DFT results

Compound; Symmetry; Case; Functional; Remark; Result
amorphous LaAlO3; -; one He atom; transition-state theory on r2SCAN+rVV10; "not checked against measurements; a learned potential made the glass; uncertain by an order of magnitude or more; a real film may be far more permeable; in some cells the top is approximate, as no saddle converged"; "base-10 logarithm of the dilute-gas permeability P in mol/(m s Pa) at 25 °C, median across 5 cells -34.2; base-10 logarithm of the dilute-gas permeability P in mol/(m s Pa) at 200 °C, median across 5 cells -26.5; base-10 logarithm of the dilute-gas permeability P in mol/(m s Pa) at 400 °C, median across 5 cells -22.6"
anatase (titanium(IV) oxide); -; substitutional Sn on the Ti site (SnTi), total magnetic moment 1 μB for q = +1 and 0 μB for q = 0; r2SCAN + one-dimensional multiphonon theory with HSE06 coupling; "one charge would lose its carrier to a band; the host also self-traps holes; from an extrapolated curve; such values missed their lab check badly, and real capture can be far faster"; direct multiphonon hole capture cross-section at 300 K, charge state 0 2.5e-18 cm²
Si adatom on Ni/Si-terminated δ-Ni2Si(001); -; non-reconstructed surface, lowest-γ termination; r²SCAN; "not checked against measurements; its lowest form is Ni vacancy plus Si adatom plus Ni adatom; this ideal face wouldn't be stable in equilibrium"; "Vineyard frequency prefactor, hop along [010] 14 THz; unstable-mode frequency at the saddle point, [010] hop (magnitude) 2.3 THz"
reaction CH3C* → CH3* + C* on Al-terminated D023-ZrAl3(110); -; -; harmonic transition-state theory on RPBE//rev-vdW-DF2; -; "log10 of the forward rate coefficient in s⁻¹ at 200 °C -1.5; log10 of the forward rate coefficient in s⁻¹ at 300 °C 1.1; log10 of the forward rate coefficient in s⁻¹ at 400 °C 2.9; log10 of the backward rate constant in site⁻¹ s⁻¹ at 300 °C and unit coverages 2.7"
an O vacancy with 2 N in place of 2 O beside it near the interface of SiO2 on the polar faces of GaN; -; 0.7 Å into the amorphous SiO2 from interface 1, the Ga face, (0001), of GaN against SiO2; HSE; "one site in one model; involves a charge at which two N have bonded as N2 or its anion; its depth differs with its charge"; spin-only total magnetic moment of the supercell, charge state +4 0.00 Bohr magnetons
Ta diffusion in fcc Ir (bulk); -; -; RPBE; the same calculation in r2SCAN missed its lab check; diffusion barrier of the Ta_IrV_Ir pair 2.65 eV
amorphous indium gallium oxide with an atomic In:Ga ratio of 1:2; -; "O atom (bonded to 3 Ga; 2.79 Å from the defect) at an O vacancy holding one H (charge -1; as H on metal; the missing O was bonded to 1 In and 3 Ga; nearest metals Ga at 1.4 Å, Ga at 2.0 Å, Ga at 2.3 Å, In at 3.1 Å and Ga at 3.3 Å)"; r²SCAN; "not checked against measurements; a learned potential made the glass; metals trap two of the electrons, and in HSE06 such forms are almost never as stable as charge +1; without the cell's charged background, about 0.2 eV higher per unit of positive charge; with the core hole its sign may differ"; "initial-state O 1s core-level binding energy shift relative to the O average in the defect-free film -0.41 eV; O 1s binding energy shift in the initial-state approximation, relative to the same atom without the defect -0.05 eV"
Si3H8 adsorbed on Si-terminated CoSi2(111) precovered with 4.0 (Cp) per nm²; -; 1.49 nm² cell; RPBE//rev-vdW-DF2; "the same calculation in rev-vdW-DF2 missed its lab check on clean surfaces; the layer has a lower arrangement that the search missed; the clean surface's cell may differ in width"; ΔE_ads relative to the clean surface (positive = weaker adsorption) 0.01 eV
β-Si3N4(0001) with 6.0 NH2 and 6.0 NH per nm²; -; "reaction N-H* + N-InMe2* → (N)2InMe* + CH4 (later ligand exchange; following N-H* + InMe3 → N-InMe2* + CH4; the grafted In is bonded to one N and two NH2 of the surface), 1.50 nm² cell"; transition-state theory on HSE06-D3(BJ)//r2SCAN+rVV10; r2SCAN+rVV10 missed its lab check on barriers; "decadic logarithm of the unimolecular rate constant in s⁻¹ for barrier crossing at 100 °C -3.8; decadic logarithm of the unimolecular rate constant in s⁻¹ for barrier crossing at 200 °C -0.3; decadic logarithm of the unimolecular rate constant in s⁻¹ for barrier crossing at 300 °C 2.0; decadic logarithm of the unimolecular rate constant in s⁻¹ for barrier crossing at 400 °C 3.6"
Ti on Pd's site in amorphous Pd80Si20; -; mean over sites; r²SCAN; "not checked against measurements; a learned potential made the glass; sites were chosen for an easy hop of the host's atom"; "impurity–vacancy binding energy with a neighboring V_Pd (positive values mean attraction) -0.12 eV; activation barrier for a jump into an adjacent vacant Pd site 0.40 eV"
bixbyite In2O3; Ia-3; Ag on In's site, charge +1, spin 1/2, on the In site with 6 O at a mean 2.18 Å, about Ci symmetry, nucleus: In with 6 O at 2.12 to 2.26 Å, 3.37 Å from the atom with the most spin, mean of 2 alike; HSE; -; "site spin magnetisation (Voronoi-cell integration) -0.002 electrons; s contribution to the site's PAW-sphere spin magnetisation -0.002 electrons; local p-channel spin population (PAW-sphere projection) -0.002 electrons"
amorphous InGaZnO₄ with a surface OH density of 6.9 nm⁻²; -; band of the O-H stretch of OH bonded to Ga and In (one mode per cell) at the reacting site after the step O-H* + O-HfCl3* → (O)2HfCl2* + HCl (earlier: HfCl4 binds at O-H and loses Cl as HCl), lateral cell size 1.2 nm²; GGA-PBEsol; "not checked against measurements; one small patch, and a learned potential made the glass; the product may have lower forms"; per-cell infrared absorption intensity for light polarized normal to the surface 26 km/mol
H₂O₂/HF-mediated oxidation of the Si-Si bond of SiH(OSiH₃)₂-SiH₃ (cluster model for native silicon oxide) in water; -; 3 extra waters included explicitly, relative to the preassociated etchant at 1 M, single-step oxidation path; ωB97M-V/SMD//B3LYP-D4; this method missed its lab check; "electronic energy ΔE of the prereaction complex referenced to the free reactants -22.8 kJ/mol; electronic energy of the transition state relative to the separated reactants (2 Si-O bonds form, Si-Si breaks, O-O breaks and 4 H transfers) 48.4 kJ/mol; electronic energy of the product complex relative to the isolated reactants -590.2 kJ/mol"
α-Al₂O₃(0001) hydroxylated to 15.3 bridging OH per nm²; -; one impact of a neutral 25 eV Ar atom, perpendicular incidence, aimed 0.1 Å off the highest Al atom, path 1.63 Å from H (0.8 Å above the top) and 1.67 Å from H (0.8 Å above the top), substrate at 0 K, at maximum force on the projectile; RPBE on r2SCAN geometries; "not checked against measurements; one trajectory, not a mean"; E_pot − E_pot(slab at rest, projectile at ∞) 15.37 eV
bare Pt(111); -; "N atom (in FN; bonded to F, and to Pt of the surface) of reacted NF3 (split into FN (on Pt) and 2 × F (on Pt)), coverage 0.94 per nm²"; r2SCAN on r2SCAN+rVV10 geometries; other products may be lower; "ground-state Bader charge of N 0.16 e; q_Bader(N) with the core hole (hole charge included) -0.20 e; ΔN_Bader of the adsorbate (core-hole state minus ground state, overestimates charge transfer) 1.19"
amorphous phase of In-Ga-Zn-O with 1:4:1 cation stoichiometry; -; "In atom (bonded to 5 O; to 6 O without the defect; 2.60 Å from the defect) at an O vacancy (charge +2; the missing O was bonded to 1 In, 1 Ga and 1 Zn; nearest metals Ga at 2.4 Å, Zn at 2.6 Å, In at 2.6 Å, Ga at 2.8 Å and Ga at 2.9 Å)"; HSE06 on r2SCAN geometries; "such values missed their lab check, which had only other elements; a learned potential made the glass; the sign means little, as η is near 1"; ¹¹⁵In quadrupole coupling C_Q (eQV_zz/h) -204 MHz
N₂H₄* → NH₂NH* + H* on Ru(10-15) with 2.4 Me-amd per nm²; -; 1.69 nm² cell, Me-amd: N,N'-dimethylacetamidinate; harmonic transition-state theory on optB88-vdW//rev-vdW-DF2; "the same calculation in rev-vdW-DF2 missed its lab check on clean surfaces' barriers; the barrier may be too high, as the path starts above the reactants' lowest state"; "log10 of the forward rate coefficient in s⁻¹ at 200 °C 6.2; log10 of the forward rate coefficient in s⁻¹ at 300 °C 7.4; log10 of the forward rate coefficient in s⁻¹ at 400 °C 8.4; log10 of the backward rate constant in site⁻¹ s⁻¹ at 300 °C and unit coverages 5.4"
Ti(CH₃)Cl₃* on Si-terminated C54-TiSi₂(111) with 8.8 preadsorbed CH₃* per nm²; -; simulation cell of 1.36 nm² in the surface plane; RPBE//rev-vdW-DF2; "the same calculation in rev-vdW-DF2 missed its lab check on clean surfaces; the surface itself rearranges; an adsorbed state may be short-lived; it may split as it lands; may include a further rebuilding of the surface"; adsorption energy E_ads (negative = bound) 0.14 eV
bare AlN(10-10) surface; -; Cl atom (bonded to 2 Al of the surface) of reacted TaCl5 (split into Cl4Ta (on Al and N) and Cl (on Al)), coverage 1.08 × 10¹⁴ cm⁻²; PBEsol ΔSCF on r2SCAN+rVV10 geometries; "not checked against measurements; other products may be lower"; core-level Cl 2p3/2 binding-energy shift relative to Cl bonded to Ta in gaseous TaCl₅, a mean over 5 such atoms -2.34 eV
cubic scandium sesquioxide; -; interstitial H next to interstitial H (Hᵢ–Hᵢ), in the q = 0 charge state; r²SCAN; such values missed their lab check, which had only other elements; "mean initial-state Sc 2p binding energy shift of 2 atoms at 2.2 Å from the defect centre, relative to the pristine crystal 0.24 eV; Sc 2p EB(defective) − EB(pristine) in the initial-state picture for an atom 2.3 Å from the defect centre 0.16 eV; Sc 2p EB(defective) − EB(pristine) in the initial-state picture for an atom 2.5 Å from the defect centre 0.13 eV; Sc 2p EB(defective) − EB(pristine) in the initial-state picture for an atom 3.7 Å from the defect centre -0.01 eV; Sc 2p EB(defective) − EB(pristine) in the initial-state picture for an atom 3.9 Å from the defect centre -0.10 eV; Sc 2p EB(defective) − EB(pristine) in the initial-state picture for an atom 4.0 Å from the defect centre -0.09 eV"
W(CH₃)Cl₄···Ga(CH₃)₂Cl product complex formed by gas-phase ligand exchange between WCl₅ and Ga(CH₃)₃; -; spin doublet; PW6B95-D3(BJ)//ωB97X-D3(BJ); "not checked against measurements; strong spin-orbit coupling is left out"; H_rel (298 K, separated reactants as zero) -127.7 kJ/mol
a-Ga₂O₃; -; "Ga atom (bonded to 4 O; 2.40 Å from the defect) at an O vacancy holding two H (charge 0; as two H on metals; the missing O was bonded to 3 Ga; nearest metals Ga at 1.7 Å, Ga at 2.1 Å, Ga at 2.9 Å, Ga at 3.2 Å and Ga at 3.5 Å)"; r²SCAN; "not checked against measurements; a learned potential made the glass; with the core hole its sign may differ"; "initial-state Ga 1s core-level binding energy shift relative to the Ga average in the defect-free film 0.28 eV; Ga 1s binding energy shift in the initial-state approximation, relative to the same atom without the defect -0.13 eV"
the transition state of the gas-phase ligand exchange TiHCpCl2 + SiH4 → TiH2CpCl + SiH3Cl; -; singlet path; ωB97X-D3(BJ); -; "bond-breaking Ti···Cl distance 2.43 Å; Mayer bond order of the scissile titanium–chlorine bond 0.57; bond-breaking Si···H distance 1.68 Å; Mayer bond order of the scissile silicon–hydrogen bond 0.42; length of the forming Ti–H bond 1.74 Å; forming-bond Ti-H Mayer BO 0.49"
Th diffusion along the coincidence interface of Ir(111) with bcc Ta(110); -; commensurate 6:5 supercell, rotated 19.5°, with Ta strained 0.8%/-1.3%; GGA-PBEsol; "the same calculation in r2SCAN missed its lab check; an idealized interface; may depend on the cell's width"; "activation energy for migration of the Th–vacancy pair on Ir sites along [-101] 2.40 eV; activation energy for migration of the Th–vacancy pair on Ir sites along [1-21] 2.40 eV"
SiO₂/Si(001) under 1.5% biaxial compressive strain; -; "O atom (bonded to 2 Si at 1.64 to 1.68 Å with an angle of 135°; 3.0 Å from the defect's centre; 0.4 Å into the Si from the interface) at a Si vacancy (charge -1; spin moment 1 μB; 2.1 Å into the Si from the interface) in a stack"; r2SCAN ΔSCF on HSE06 geometries; "atoms' shifts narrowly missed their lab check; one small model of the interface; the mean of any spin-split line"; EB(O 1s, with defect) − EB(O 1s, same atom without defect) -0.74 eV
N₂O* → NO* + N* on Rh(111) with 2.5 Me-amd per nm²; -; 1.57 nm² cell, Me-amd: N,N'-dimethylacetamidinate; harmonic transition-state theory on RPBE//rev-vdW-DF2; -; "log10 of the backward rate constant in site⁻¹ s⁻¹ at 300 °C and unit coverages -4.9; base-10 logarithm of the reaction probability per incident gas molecule at 300 °C, if not blocked by the layer -8.5"
hydroxylated (001)-oriented monoclinic HfO₂ surface with 7.6 × 10¹⁴ bridging OH/cm²; -; "band of the bend of OH bonded to two Hf (the highest in wavenumber of 3 such; 3 modes per cell) at the reacting site before the step O-H* + MoO2Cl2 → O-MoO2Cl* + HCl, lateral cell size 1.1 nm²"; GGA-PBEsol; not checked against measurements; per-cell infrared absorption intensity for light polarized normal to the surface 1.9 km/mol
NiSi (nickel monosilicide); Pnma, No. 62; cleavage on the (100) plane, MnP-type, b < a < c setting, stepped fracture surface in a 6.49 Å by 6.49 Å cell with a 118° angle between its edges; RPBE on rescaled r2SCAN geometries; "not checked against measurements; may depend on the slab's thickness"; Griffith work of fracture after relaxation (both fracture surfaces together, lowest-energy structure identified by r2SCAN) 3.57 J m⁻²
4H-SiC; P63mc; P on Si's site next to Ti on Si's site, 4H polytype, charge 0, spin 1/2, on the quasi-cubic site of Si and the quasi-cubic site of Si, about C1 symmetry, nucleus: P with 4 C at 1.75 to 1.83 Å, part of the defect, 3.16 Å from the atom with the most spin; HSE; the isotropic part lacks core polarization; "weakest principal phosphorus-31 hyperfine coupling 128 MHz; middle principal phosphorus-31 HFC value by magnitude 129 MHz; ³¹P A-tensor principal component of greatest magnitude 144 MHz"
RuTi; Pm-3m, No. 221; Au diffusing by the vacancy mechanism, on the Ti sublattice, in a pair with one Ti vacancy; r²SCAN; -; "Bader charge on Au in the most stable configuration -0.83 e; Au magnetic moment in the lowest-energy configuration 0 Bohr magnetons; ΔV_rel (ground state) -3.7 Å^3; minimum Au-Ru distance in the ground state 2.75 Å; minimum Au-Ti distance in the ground state 2.96 Å"
TaN (tantalum(III) nitride); Fm-3m, No. 225; free-standing 0.61 nm diameter [100] nanowire, wire stoichiometry Ta₆N₆, 12 atoms in the 1D unit cell, temperature 300 K, axial current flow; RPBE on rescaled r2SCAN geometries; "not checked against measurements; partly reconstructed from the ideal cut"; "G_ball 4.19 G₀; G_ballistic/A 1.10 ×10¹⁵ S/m²; ballistic G/A as a fraction of the bulk value 0.757; fraction of bulk conductivity at the same constant scattering time 0.647"
polar orthorhombic (Pca21) ZrO2 with Mg on 6.25% of the cation sites and Mo on 6.25% of the cation sites; -; stress-free, one quasi-random Zr28Mg2Mo2O64 cell; r2SCAN+rVV10; -; "mean Bader charge on Mg atoms 1.77 e; mean Bader charge on Zr atoms 2.69 e; mean Bader charge on Mo atoms 2.85 e; mean Bader charge on O atoms -1.32 e"